Simulation summary

Q: What does r2SCAN+rVV10 give for a 4-atom Bi cluster on Mo(110) (lowest heaped or upright form)?
A: The shortest Bi-Bi internuclear distance in the cluster is 2.76 Å, the min. distance to a surface molybdenum atom is 2.74 Å, the Q_Bader of the cluster is -0.43 e, the Hirshfeld net spin population N↑ − N↓ of the cluster is 0.1 μB and the adhesion energy of the cluster to the support, without cluster relaxation energy (positive = attractive) is 5.84 eV.

Task: estimate the r2SCAN+rVV10 result for Bi_3 supported on Si(100)(2×1)-H, two H per dimer (one on each dimer atom) (most stable isomer lying flat on the surface).
Answer: shortest Bi-Bi internuclear distance in the cluster 2.84 Å, min. distance to a surface hydrogen atom 2.89 Å, Q_Bader of the cluster 0.09 e, Hirshfeld net spin population N↑ − N↓ of the cluster 0.9 μB and adhesion energy of the cluster to the support, without cluster relaxation energy (positive = attractive) 0.41 eV

Task: estimate the DFT-PBEsol result for Bi_6 on clean distorted-cubic TaN(100) (most stable isomer lying flat on the surface) (remark: a soft, vacancy-free slab, unlike the real crystal).
Answer: shortest Bi-Bi internuclear distance in the cluster 3.02 Å, min. distance to a surface tantalum atom 2.99 Å, Q_Bader of the cluster -1.03 e, Hirshfeld net spin population N↑ − N↓ of the cluster 0.0 μB and adhesion energy of the cluster to the support, without cluster relaxation energy (positive = attractive) 9.81 eV